Calculations on rutile SnO2 (space group P42/mnm) (-2.4% biaxial strain in the (001) plane, other dimensions held) with rigid-ion Morse (force field) yield a strain energy per atom of 22.52 meV/atom and a ⟨σ<sub>∥</sub>⟩ (tension positive) of -13.34 GPa.

Calculations on CdI2-type palladium ditelluride (+0.8% equibiaxial strain in (0001)) with SevenNet-0 (machine-learned potential) yield a strain energy per atom of 0.528 meV/atom and a ⟨σ<sub>∥</sub>⟩ (tension positive) of 0.416 GPa.

Calculations on rock-salt CaO (space group Fm-3m) (-1.5% uniaxial strain along [001]) with rigid-ion Morse (force field) yield a strain energy per atom of 2.632 meV/atom and a uniaxial stress (+ tensile, − compressive) of -4.268 GPa.

Calculations on cubic magnesium silicide (ε = -2.25% along [110], all other strain components zero) with CHGNet 0.3.0 (machine-learned potential) yield a strain energy per atom of 1.930 meV/atom and a uniaxial stress (+ tensile, − compressive) of -1.182 GPa.

Calculations on Ge<sub>2</sub>STe (space group R3m) (-0.75% equibiaxial strain in (0001)) with DFT-LDA yield a strain energy per atom of 0.948 meV/atom and a ⟨σ<sub>∥</sub>⟩ (tension positive) of -0.918 GPa.

With DFT-LDA, we obtain for silicon carbide (space group P-6m2) (-1% equibiaxial strain in (0001)) a strain energy per atom of 6.347 meV/atom and a ⟨σ<sub>∥</sub>⟩ (tension positive) of -7.798 GPa.

Calculations on Li2CaGeO4 (space group I-42m) (+4.5% biaxial strain in the (001) plane, other dimensions held) with rigid-ion Morse (force field) yield a strain energy per atom of 35.90 meV/atom and a ⟨σ<sub>∥</sub>⟩ (tension positive) of 9.787 GPa.

Calculations on sudburyite (palladium antimonide) (space group P6<sub>3</sub>/mmc) ((0001) in-plane biaxial strain of +3%, no out-of-plane cell relaxation) with PET-OMAD-S (machine-learned potential) yield a strain energy per atom of 25.24 meV/atom and a ⟨σ<sub>∥</sub>⟩ (tension positive) of 6.207 GPa.

Calculations on cubic gallium arsenide (ε = +2.4% along [110], all other strain components zero) with DFT-LDA yield a strain energy per atom of 5.452 meV/atom and a uniaxial stress (+ tensile, − compressive) of 3.192 GPa.

Calculations on ScAlN2 (space group P4/nmm) (+0.8% biaxial strain in the (001) plane) with r2SCAN meta-GGA yield a strain energy per atom of 1.494 meV/atom and a ⟨σ<sub>∥</sub>⟩ (tension positive) of 3.197 GPa.

Calculations on AlB<sub>2</sub>N<sub>2</sub>P (space group P3m1) (-0.75% equibiaxial strain in (0001)) with PET-OMat-S (machine-learned potential) yield a strain energy per atom of 1.637 meV/atom and a ⟨σ<sub>∥</sub>⟩ (tension positive) of -2.905 GPa.

Calculations on rocksalt magnesium selenide (space group Fm-3m) ([110], [001] shear strain component = +1.8%) with DFT-LDA yield a strain energy per atom of 0.906 meV/atom and a shear stress of 0.823 GPa.

Calculations on ScGaAl<sub>2</sub>N<sub>4</sub> (space group P-42m) ((001) in-plane biaxial strain of +3.6%, no out-of-plane cell relaxation) with PW91 yield a strain energy per atom of 32.56 meV/atom and a ⟨σ<sub>∥</sub>⟩ (tension positive) of 11.51 GPa.

Calculations on CaC2-I (space group I4/mmm) (+1.5% uniaxial strain along [110]) with r2SCAN meta-GGA yield a strain energy per atom of 1.061 meV/atom and a uniaxial stress (+ tensile, − compressive) of 1.490 GPa.

Calculations on LaZn (space group Pm-3m) (-1.5% equibiaxial strain in (110)) with PET-OMat-S (machine-learned potential) yield a strain energy per atom of 3.303 meV/atom and a ⟨σ<sub>∥</sub>⟩ (tension positive) of -1.383 GPa.

Calculations on LiPN<sub>2</sub> (space group I-42d) (+2% uniaxial strain parallel to [100]) with MACE-MPA-0 (machine-learned potential) yield a strain energy per atom of 2.184 meV/atom and a uniaxial stress (+ tensile, − compressive) of 3.761 GPa.